- C22H12N2O2S in P-1: r²SCAN+rVV10 electrons per atom (filled shells, C 2p) 2.8, band centre from the valence band top (filled shells, C 2p) -4.96 eV, electrons per atom (filled shells, H 1s) 0.7, band centre from the valence band top (filled shells, H 1s) -5.79 eV, electrons per atom (filled shells, O 2p) 4.8, band centre from the valence band top (filled shells, O 2p) -4.00 eV
- tetragonal NdPt₃B in P4mm, no. 99: r2SCAN meta-GGA electrons per atom (filled shells, Nd 5d) 2.1, band centre from the Fermi level (filled shells, Nd 5d) -3.81 eV, electrons per atom (filled shells, Pt 5d) 8.9, band centre from the Fermi level (filled shells, Pt 5d) -3.83 eV, electrons per atom (filled shells, B 2p) 2.5, band centre from the Fermi level (filled shells, B 2p) -4.69 eV
- monoclinic Sc₄Nb₂In₃C₃ in C2/c, no. 15: r2SCAN meta-GGA electrons per atom (filled shells, Sc 3d) 1.8, band centre from the Fermi level (filled shells, Sc 3d) -2.05 eV, electrons per atom (filled shells, Nb 4d) 4.0, band centre from the Fermi level (filled shells, Nb 4d) -2.66 eV, electrons per atom (filled shells, In 5s) 1.2, band centre from the Fermi level (filled shells, In 5s) -5.19 eV
- tetragonal LaAg₆Ga₂ in P4/mmm, no. 123: r2SCAN meta-GGA electrons per atom (filled shells, La 5d) 2.1, band centre from the Fermi level (filled shells, La 5d) -2.08 eV, electrons per atom (filled shells, La 4f) 0.1, band centre from the Fermi level (filled shells, La 4f) -1.65 eV, electrons per atom (filled shells, Ag 4d) 9.8, band centre from the Fermi level (filled shells, Ag 4d) -4.85 eV
- tetragonal La₂ScPt₄Ga₃ in P-4m2, no. 115: r2SCAN meta-GGA electrons per atom (filled shells, La 5d) 2.1, band centre from the Fermi level (filled shells, La 5d) -2.71 eV, electrons per atom (filled shells, La 4f) 0.2, band centre from the Fermi level (filled shells, La 4f) -2.21 eV, electrons per atom (filled shells, Sc 3d) 1.8, band centre from the Fermi level (filled shells, Sc 3d) -2.47 eV
- tetragonal MgAg₄ in I4/m, no. 87: r2SCAN meta-GGA electrons per atom (filled shells, Ag 4d) 9.9, band centre from the Fermi level (filled shells, Ag 4d) -4.99 eV
- monoclinic MgCu₂Au₂ in C2/m, no. 12: r2SCAN meta-GGA electrons per atom (filled shells, Cu 3d) 9.8, band centre from the Fermi level (filled shells, Cu 3d) -2.68 eV, electrons per atom (filled shells, Au 5d) 9.8, band centre from the Fermi level (filled shells, Au 5d) -5.06 eV
- Ti3Sn in Cmcm: r2SCAN meta-GGA electrons per atom (filled shells, Ti 3d) 3.0, band centre from the Fermi level (filled shells, Ti 3d) -1.31 eV, electrons per atom (filled shells, Sn 5s) 1.4, band centre from the Fermi level (filled shells, Sn 5s) -8.30 eV, electrons per atom (filled shells, Sn 5p) 3.3, band centre from the Fermi level (filled shells, Sn 5p) -3.13 eV